First-principles data

PrHg(110) with a Pt(110) overlayer, fit 2
functional: r2SCAN+rVV10
ideal work of separation: 4.51 J/m²
minimum distance across the interface d_min: 2.77 Å
Φ(film) − Φ(substrate): 2.12 eV

Cu2ZnSiTe4(103) with a Zr2InN(0001) overlayer
functional: r2SCAN+rVV10
remark: this method failed a lab check: work of separation
ideal work of separation: 2.80 J/m²

Pnnm InS(010) on P63mc CdS(10-10)
functional: r2SCAN+rVV10 with HSE06 band edges
valence band discontinuity ΔE_v (positive if higher in the film): 0.440 eV
conduction band discontinuity ΔE_c (positive if higher in the film): 0.136 eV

Al-ended Nb2AlC(0001) covered by NiAl(110)
functional: r2SCAN+rVV10
ideal work of separation: 3.19 J/m²
interfacial work of adhesion (bounded above by 2γ of the metal): 3.19 J/m²
equilibrium contact angle: 53.3 degrees
metal–substrate distance: 2.11 Å

cubic GeTe(100) with a Mg3NF3(100) overlayer, fit 2
functional: r2SCAN+rVV10
ideal work of separation: 0.541 J/m²
minimum distance across the interface d_min: 2.07 Å
potential step due to the interface dipole: -1.56 eV

Ba3Nb2O8(01-15) deposited on BaMg2Bi2(10-11), fit 2
functional: r2SCAN+rVV10 with HSE06 band edges
valence band discontinuity ΔE_v (positive if higher in the film): -4.58 eV
conduction band discontinuity ΔE_c (positive if higher in the film): 1.04 eV

AlSb(110) with a Na(110) overlayer
functional: r2SCAN+rVV10
remark: this method failed a lab check: work of separation
ideal work of separation: 0.877 J/m²

ScCl3(0001) with a GaSb(110) overlayer
functional: r2SCAN+rVV10
ideal work of separation: 0.145 J/m²
minimum distance across the interface d_min: 3.68 Å
potential step due to the interface dipole: 0.0114 eV

ErYAl2O6 [Pmc21]
functional: r²SCAN
remark: 4f moments left out
total magnetic moment per atom: 0.00 μB/atom

CaS(100) with a Zr(10-11) overlayer, fit 2
functional: r2SCAN+rVV10
minimum distance across the interface d_min: 2.60 Å
potential step due to the interface dipole: 1.34 eV

RuAl(111)/SrTa2O6(101) Schottky contact
functional: r2SCAN+rVV10 with HSE06 band edges
remark: this method failed a lab check: a barrier's change between two metals on one substrate
n-type barrier height: 1.17 eV
p-type barrier height: 3.63 eV

Ho on AlGaAs2(110)
functional: r²SCAN
interfacial energy σ: -3.02 J/m²